Q: What does r²SCAN+rVV10 give for an N atom (in H3N2; bonded to 2 H and N, and to In of the surface) of the adsorbed product of the step N2H4 → NHNH2* + H* (N2H4 dissociates at a bond to H) on bare (110) face of InP (coverage 0.68 per nm²) (remark: the product may have lower forms)?
A: The d_min(N–H) is 1.02 Å, the longest N–H bond is 1.03 Å, the bonded N–N distance is 1.46 Å, the nitrogen–indium bond distance to the surface is 2.39 Å and the z coordinate relative to the highest non-hydrogen atom of the slab without adsorbate is 1.2 Å.

Task: estimate the r²SCAN+rVV10 result for an N atom (in a molecule with no bond to the surface; bonded to 2 H and N; accepting an H bond from O) of intact adsorbed MeNHNH2 on (101) surface of α-cristobalite SiO2 with a single-silanol density of 4.9 nm⁻² (coverage 0.61 per nm²).
Answer: d_min(N–H) 1.01 Å, longest N–H bond 1.02 Å, bonded N–N distance 1.43 Å, hydrogen-bond distance to the H of the donor O–H group 1.73 Å and z coordinate relative to the highest non-hydrogen atom of the slab without adsorbate 1.7 Å

Task: estimate the r²SCAN+rVV10 result for a surface N atom (bonded to 2 H and 2 Si; donating 2 H bonds to O; 1.3 Å below the adsorbate-free surface's top heavy atom) beside intact adsorbed AlCl3 on Si3N4(0001) (β phase, OH: 6.0 nm⁻², NH: 6.0 nm⁻²) (coverage 0.67 per nm²) (remark: the surface is metastable, as it has a lower form; a bond of the surface opens).
Answer: d_min(N–H) 1.03 Å, longest N–H bond 1.04 Å, d_min(N–Si) 1.82 Å, longest N–Si bond 1.83 Å and shortest donated H-bond distance d(H···O) 1.77 Å

Q: What does r²SCAN+rVV10 give for an N atom (in NH4, which has no bond to the surface; bonded to 4 H; donating 3 H bonds to O) of reacted NH3 (turned into NH4 (with H from the slab, with no bond to the surface)) on AlN(0001) with its top Al layer fully capped by OH and H2O in a 3:1 ratio (coverage 1.00 per nm²) (remark: the slab has an unscreened polarization field; the surface is metastable, as it has a lower form; other products may be lower)?
A: The d_min(N–H) is 1.01 Å, the longest N–H bond is 1.08 Å, the shortest donated H-bond distance d(H···O) is 1.51 Å and the z coordinate relative to the highest non-hydrogen atom of the slab without adsorbate is 1.7 Å.